DFT results

compound  space group  case  method  remark  defect-induced change in the 2p binding energy of one gallium atom 1.4 Å from the center of the defect (initial-state model, relative to the perfect crystal) [eV]  defect-induced change in the 2p binding energy of one gallium atom 2.1 Å from the center of the defect (initial-state model, relative to the perfect crystal) [eV]  initial-state Ga 2p BE shift vs. the perfect crystal (avg. of 2 atoms, 2.9 Å from defect center) [eV]  initial-state Ga 2p BE shift vs. the perfect crystal (avg. of 2 atoms, 3.0 Å from defect center) [eV]  defect-induced change in the 2p binding energy of one gallium atom 4.0 Å from the center of the defect (initial-state model, relative to the perfect crystal) [eV]  defect-induced change in the 2p binding energy of one gallium atom 4.2 Å from the center of the defect (initial-state model, relative to the perfect crystal) [eV]
zinc-blende GaAs  F-43m  C on As's site next to Ga on As's site, charge -1  r2SCAN  such values missed their lab check, which had only other elements; one k-point can split like atoms by about 0.3 eV  0.12  -1.01  -0.27  -0.74  -0.19  -0.86